First-principles data

compound; case; functional; remark; lower limit of log10 of the uptake rate on O-covered Ru over that on HfO2 (550 °C); upper limit of log10 of the uptake rate on O-covered Ru over that on HfO2 (550 °C)
Ru(0001), with a quarter layer of O in hcp hollows (2×2) versus amorphous HfO2 with 6.7 OH per nm²; initial uptake of MoO2Cl2 with no inhibitor, precursor at 10 Pa; transition-state theory on rev-vdW-DF2//r2SCAN+rVV10 (no better than guessing on published processes); "this method missed its lab check on sticking probabilities; first steps on ideal surfaces, not a film's selectivity; one patch of a glass that a learned potential made; the limits are for a further step that takes 1 s or no time; this approach missed its lab check on selectivity; uptake on O-covered Ru may be too high"; -1.6; 0.4